{"compound": "diamond (carbon)", "system": "Cᵢ–As_C center, charge +2, spin 1/2, about Cs symmetry, nucleus: As with 4 C at 1.78 to 1.82 Å, part of the defect, 2.35 Å from the atom with the most spin", "method": "HSE", "remark": "the isotropic part lacks core polarization; in a test radical the isotropic part was over 25% off the all-electron value", "principal ⁷⁵As hyperfine value (smallest in size) [MHz]": -36.3, "principal ⁷⁵As hyperfine value (middle in size) [MHz]": -40.2, "principal ⁷⁵As hyperfine value (largest in size) [MHz]": -51.2}